{"formula": "Ti2Rh", "sg": "I4/mmm", "case": "(100) biaxial strain, ε = -0.5%", "xc": "r²SCAN", "computed energy gap [eV]": 0.00, "experiment": "unstrained Ti2Rh (phase not stated): band gap = 0 eV (a metal, no gap)"}
{"formula": "La2PdCu3", "sg": "Pmm2", "xc": "HSE06", "remark": "doubtful: it includes the strain energy of another functional's geometry", "formation energy from the elements [eV/atom]": -0.43}
{"formula": "LiBaScAs2", "sg": "I-4m2", "xc": "PBEsol", "computed Eg^dir [eV]": 0.758}
{"formula": "Ti2HfNbC4", "sg": "P4mm", "xc": "PBEsol", "ρ(300 K) [μΩ cm]": 19.6}